[r2SCAN+rVV10] 2H-WS₂ (P6₃/mmc, no. 194): hydrogenic acceptor ionization energy E_A = 91.2 meV, effective Bohr radius of a hydrogenic acceptor = 8.0 Å, E_b (hydrogenic donor) = 73.6 meV, effective Bohr radius of a hydrogenic donor = 9.8 Å, static relative permittivity ε_r screening a point charge = 10.0
[r2SCAN+rVV10] monoclinic In₂Ba₃P₄ (C2/c, no. 15): hydrogenic acceptor ionization energy E_A = 29.8 meV, effective Bohr radius of a hydrogenic acceptor = 13.1 Å, E_b (hydrogenic donor) = 38.7 meV, effective Bohr radius of a hydrogenic donor = 9.9 Å, static relative permittivity ε_r screening a point charge = 18.1
[r2SCAN+rVV10] DyBiSe3 (Pnma): hydrogenic acceptor ionization energy E_A = 17.4 meV, effective Bohr radius of a hydrogenic acceptor = 13.9 Å, static relative permittivity ε_r screening a point charge = 29.9
[DFT-r2SCAN] orthorhombic Ga₂MgS₄ (Imma, no. 74): hydrogenic acceptor ionization energy E_A = 84.3 meV, effective Bohr radius of a hydrogenic acceptor = 5.3 Å, E_b (hydrogenic donor) = 10.1 meV, effective Bohr radius of a hydrogenic donor = 46.6 Å, static relative permittivity ε_r screening a point charge = 15.3
[DFT-r2SCAN] trigonal GaGeO₃ (P3̄1m, no. 162): hydrogenic acceptor ionization energy E_A = 259.3 meV, effective Bohr radius of a hydrogenic acceptor = 3.2 Å, E_b (hydrogenic donor) = 61.6 meV, effective Bohr radius of a hydrogenic donor = 12.9 Å, static relative permittivity ε_r screening a point charge = 9.0
[DFT-r2SCAN] MgIn2S4 (P4122): hydrogenic acceptor ionization energy E_A = 121.4 meV, effective Bohr radius of a hydrogenic acceptor = 4.8 Å, E_b (hydrogenic donor) = 16.1 meV, effective Bohr radius of a hydrogenic donor = 35.8 Å, static relative permittivity ε_r screening a point charge = 12.5
[r2SCAN+rVV10] tetragonal TiGeO₄ (P4̄2₁m, no. 113): hydrogenic acceptor ionization energy E_A = 7.7 meV, effective Bohr radius of a hydrogenic acceptor = 13.6 Å, E_b (hydrogenic donor) = 6.9 meV, effective Bohr radius of a hydrogenic donor = 14.6 Å, static relative permittivity ε_r screening a point charge = 71.7
[DFT-r2SCAN] Ag3PS4 (Pmn21): hydrogenic acceptor ionization energy E_A = 188.2 meV, effective Bohr radius of a hydrogenic acceptor = 4.2 Å, E_b (hydrogenic donor) = 42.1 meV, effective Bohr radius of a hydrogenic donor = 18.6 Å, static relative permittivity ε_r screening a point charge = 9.2
[r2SCAN+rVV10] orthorhombic InSbSe₃ (Cmc2₁, no. 36): hydrogenic acceptor ionization energy E_A = 25.8 meV, effective Bohr radius of a hydrogenic acceptor = 11.8 Å, E_b (hydrogenic donor) = 21.5 meV, effective Bohr radius of a hydrogenic donor = 14.0 Å, static relative permittivity ε_r screening a point charge = 24.2
[r2SCAN+rVV10] orthorhombic CdSr₂P₂ (Cmc2₁, no. 36): hydrogenic acceptor ionization energy E_A = 38.7 meV, effective Bohr radius of a hydrogenic acceptor = 12.0 Å, E_b (hydrogenic donor) = 13.0 meV, effective Bohr radius of a hydrogenic donor = 37.1 Å, static relative permittivity ε_r screening a point charge = 14.9